Relaxed structures from a DFT study of W on Hf's site next to a vacancy of O in HfO2 (P21/c); on the O site with 3 Hf at a mean 2.08 Å

They can include metastable forms, forms that only their symmetry keeps from distorting, and reference structures, such as a clean host or a free molecule. Many lattices were held, and may come from another functional. Learned potentials proposed many of the starting structures, and made any amorphous part.

A supercell with the defect (47 Hf, 95 O and 1 W atoms, charge -1, net moment 1 μB), relaxed in HSE06:
143
Lattice="-4.2489 10.3633 -5.2169 4.2489 10.3633 5.2169 11.0918 -5.1816 -5.2374" pbc="T T T"
W 7.529 5.529 -8.786
O 6.672 3.815 -7.743
O 6.603 9.019 -7.718
O 8.442 6.044 -7.056
O 3.406 6.082 -7.058
O 8.482 0.863 -7.04
O 8.475 11.231 -7.046
Hf 5.122 4.961 -6.798
Hf 5.065 10.148 -6.758
Hf 7.319 7.57 -6.382
Hf 7.306 2.368 -6.322
Hf 2.185 7.548 -6.304
O 9.041 8.639 -6.052
O 9.053 -1.74 -6.031
O 3.924 3.441 -6.037
O 9.012 3.467 -6.021
O -1.208 8.649 -6.02
O 3.882 8.667 -6.015
O 10.853 1.253 -5.352
O 10.851 6.436 -5.36
O 5.752 6.469 -5.44
O 10.851 11.623 -5.356
O 10.822 -3.926 -5.309
O 5.745 1.253 -5.348
O 0.629 6.433 -5.337
O 0.635 11.621 -5.344
O 5.731 11.632 -5.343
O 6.224 3.937 -5.124
O 1.095 9.111 -5.103
O 6.21 9.123 -5.12
O 8.064 6.884 -4.456
O 8.054 1.713 -4.434
O 2.945 6.891 -4.434
O -2.181 12.099 -4.416
O 2.938 12.082 -4.43
O 8.06 12.064 -4.446
Hf 4.653 2.811 -4.154
Hf 9.764 2.808 -4.152
Hf 4.656 7.998 -4.164
Hf 9.765 7.978 -4.158
Hf 9.784 13.197 -4.156
Hf 9.843 -2.426 -4.125
Hf -0.514 8.04 -4.119
Hf -0.5 13.149 -4.143
Hf 4.649 13.176 -4.142
Hf 6.889 0.206 -3.703
Hf 11.988 0.223 -3.714
Hf 1.747 5.407 -3.696
Hf 6.889 5.406 -3.732
Hf 11.987 5.394 -3.712
Hf 1.759 10.585 -3.701
Hf 6.88 10.584 -3.712
Hf 11.984 10.578 -3.708
Hf 6.881 15.765 -3.699
O 8.588 -0.886 -3.416
O 3.472 4.311 -3.423
O 8.585 4.302 -3.416
O -1.679 9.503 -3.386
O 3.474 9.487 -3.414
O 8.589 9.478 -3.424
O 8.538 14.617 -3.407
O 3.465 14.673 -3.408
O 5.32 6.512 -2.771
O 5.306 1.334 -2.738
O 10.421 1.335 -2.739
O 0.188 6.531 -2.723
O 10.425 6.512 -2.742
O 0.198 11.7 -2.726
O 5.311 11.699 -2.733
O 10.419 11.689 -2.743
O 5.309 16.878 -2.728
O 5.779 -1.338 -2.502
O 0.671 3.845 -2.489
O 5.786 3.85 -2.514
O 10.893 3.846 -2.51
O 0.671 9.041 -2.495
O 5.781 9.024 -2.506
O 10.904 9.023 -2.505
O 0.669 14.213 -2.493
O 5.772 14.215 -2.493
O 2.514 0.873 -1.826
O 7.611 0.886 -1.825
O 12.729 6.047 -1.827
O 2.505 6.062 -1.819
O 7.623 6.062 -1.836
O 2.511 11.245 -1.819
O 7.614 11.225 -1.822
O 2.492 16.428 -1.815
Hf -0.919 10.136 -1.564
Hf 4.222 -0.215 -1.532
Hf -0.89 4.951 -1.518
Hf 4.22 4.962 -1.545
Hf 9.336 4.969 -1.539
Hf 4.222 10.148 -1.535
Hf 9.338 10.143 -1.544
Hf -0.889 15.334 -1.53
Hf 4.206 15.333 -1.524
Hf 6.432 2.385 -1.095
Hf 11.55 2.369 -1.092
Hf 1.319 7.56 -1.09
Hf 6.445 7.554 -1.101
Hf 11.582 7.554 -1.083
Hf 1.322 12.736 -1.085
Hf 6.451 12.742 -1.092
Hf 1.317 17.941 -1.072
Hf 1.344 2.35 -1.048
O 3.048 3.459 -0.821
O 8.149 3.477 -0.805
O 13.251 3.468 -0.818
O 8.156 8.644 -0.81
O 3.038 8.653 -0.804
O 3.037 13.83 -0.793
O 4.876 6.444 -0.139
O 9.996 6.441 -0.126
O 4.874 11.619 -0.114
O 0.258 3.926 0.129
O 5.347 3.931 0.099
O 10.459 3.928 0.104
O 0.237 9.101 0.112
O 5.353 9.108 0.106
O 10.466 9.102 0.103
O 0.241 14.29 0.12
O 5.349 14.284 0.115
O 0.209 19.498 0.109
O 2.068 6.9 0.791
O 7.186 6.891 0.783
O 12.324 6.88 0.789
O 2.072 12.076 0.799
O 7.185 12.081 0.79
O 2.061 17.259 0.798
Hf 3.785 7.995 1.075
Hf 8.9 7.987 1.072
Hf 3.79 13.168 1.09
Hf 5.998 5.396 1.518
Hf 6.008 10.582 1.524
O 2.613 4.326 1.805
O 2.61 9.483 1.815
O 7.72 9.484 1.799
O 2.611 14.668 1.812
O 4.437 6.523 2.482
O 4.44 11.693 2.515
O 4.921 9.032 2.716
Hf 3.361 10.14 3.714
